{"formula": "ordered SnS0.5Se1.5", "sg": "P21/m, monoclinic", "case": "freestanding sheet, layer count 1", "xc": "PET-OMAD-S+D3(BJ) (machine-learned potential)", "cleavage energy [J/m²]": 0.6}
{"formula": "Zn3Ba3AsPTeO14", "sg": "P3, trigonal", "xc": "DFT (PBE)", "formation energy [eV per atom]": -2.0}
{"formula": "La2PI2", "sg": "P-3m1, trigonal", "case": "freestanding sheet, 2-layer stack", "xc": "PBE+D3", "work function [eV]": 4.3}
{"formula": "rutile NiF2", "sg": "P42/mnm", "case": "Se substituting for F, under -0.8% of biaxial strain in the (001) plane, 1 in 16", "xc": "PBE0", "remark": "doubtful", "calculated widest gap near the Fermi level [eV]": 2.505, "measured": "undoped NiF2 (P42/mnm): band gap = 9.0 eV"}
{"formula": "In3Al2GaN6", "sg": "Cm", "case": "(010) surface, 14.9 Å film", "xc": "DFT (PBEsol)", "mean distance to the nearest neighbour [Å]": 1.937, "distance between the film's outermost nuclei [Å]": 13.71, "shortest distance between two atoms [Å]": 1.811}
{"formula": "gamma''-FeN", "xc": "DFT (LDA)", "calculated band gap [eV]": 0.0}
{"formula": "Sn3CuZr5", "sg": "P63/mcm, hexagonal", "xc": "DFT (PBEsol)", "remark": "doubtful: it includes the strain energy of another functional's geometry", "formation energy [eV per atom]": -0.6}
{"formula": "(0 1 0) FeLa2O2S2 surface", "sg": "C2/m, monoclinic", "case": "slab thickness = 3.9 Å", "xc": "DFT (PBEsol)", "largest spin moment on one atom [μB]": 3.173}